Formula; Space group; Theory; ΔH_f [eV atom⁻¹]
Ca2MnCoSi2; P-4m2; r²SCAN; -0.45